Calculated properties

Q: What does r2SCAN give for Y₂RhAgGa₄ in Amm2, orthorhombic?
A: The width of the photon-energy range with hyperbolic dispersion is 0.00 eV and the average interband contribution to Im(ε) in the 800–2500 nm range is 30.

Q: What does r2SCAN give for LaMg11Ag in C2/m?
A: The width of the photon-energy range with hyperbolic dispersion is 0.00 eV and the average interband contribution to Im(ε) in the 800–2500 nm range is 58.